Calculated properties

## L12 Al<sub>3</sub>Ti (#221)
LDA results
electronic DOS in a window of about ±0.4 eV centered on the Fermi energy: 0.555 states/eV per atom

## InAl<sub>2</sub>Fe<sub>2</sub>Mn (#139)
HSE12 results
remark: doubtful: the cell isn't fully relaxed
electronic DOS in a window of about ±0.4 eV centered on the Fermi energy: 0.284 states/eV per atom
near-E<sub>F</sub> spin polarization: -33.90 %
maximum site-projected spin moment: 4.367 μB

## RhRu<sub>2</sub>Sc<sub>3</sub> (#164)
r2SCAN results
electronic DOS in a window of about ±0.4 eV centered on the Fermi energy: 0.537 states/eV per atom

## In<sub>4</sub>B<sub>3</sub>Sb<sub>3</sub>As<sub>4</sub> (#160)
MS1 results
electronic DOS in a window of about ±0.4 eV centered on the Fermi energy: 0.294 states/eV per atom